## ZnN<sub>6</sub> in C2, no. 5, +3% [100] uniaxial strain, lateral dimensions fixed
DD-RSH-CAM results
calculated minimum direct energy gap: 7.097 eV

## GaO in Immm, at 2 GPa
evGW0@r2SCAN results
calculated minimum direct energy gap: 3.936 eV

## ZrHgS<sub>2</sub> in R-3m, no. 166
LAK results
calculated minimum direct energy gap: 0.564 eV

## TaIrSi in F-43m, no. 216, under biaxial strain of -2.25% in the (001) plane
GW (G0W0@HSE06) results
calculated minimum direct energy gap: 1.882 eV

## Cd4Hg2S4TeSe in P1, +4.5% biaxial strain in the (001) plane, other dimensions held
hybrid DFT (HSE06) results
calculated minimum direct energy gap: 0.935 eV

## MgHgZn<sub>2</sub>Te<sub>4</sub> in R3m, no. 160
optB88-vdW results
calculated minimum direct energy gap: 0.346 eV

## Ag4SSe in P4mm
HSEsol results
calculated minimum direct energy gap: 2.605 eV

## marcasite iron disulphide
hybrid DFT (HSE06) results
calculated minimum direct energy gap: 3.059 eV

## Li<sub>2</sub>CdI<sub>4</sub> in I-42m, no. 121
DFT-PBEsol results
calculated minimum direct energy gap: 2.860 eV

## Ge<sub>2</sub>As<sub>2</sub>Te<sub>5</sub> in P-3m1, no. 164
B1WC results
calculated minimum direct energy gap: 0.992 eV

## BiSbSSe2 in P3m1, on the lattice of InSbSSe2
r2SCAN+rVV10 results
calculated minimum direct energy gap: 0.156 eV

## C2MgN2S2 in P21/c
r2SCAN+D3(BJ) results
calculated minimum direct energy gap: 3.983 eV